Computed values

low-density amorphous InGaZnO4 (4.75 g/cm³), O atom (bonded to 1 Ga and 2 Zn; 2.66 Å from the defect) at interstitial H (charge -1; as a hydroxyl; nearest metals Zn at 2.6 Å, In at 2.7 Å, Ga at 2.7 Å, Zn at 2.8 Å and Ga at 2.9 Å) by r²SCAN (remark: not checked against measurements; a learned potential made the glass; metals trap two of the electrons, and in HSE06 such forms are almost never as stable as charge +1; includes a lasting rearrangement of the glass; without the cell's charged background, about 0.2 eV higher per unit of positive charge; with the core hole its sign may differ) -> initial-state O 1s binding-energy shift (relative to its element's mean in the defect-free film) -0.48 eV, initial-state O 1s binding-energy shift (relative to the same atom without the defect) -0.23 eV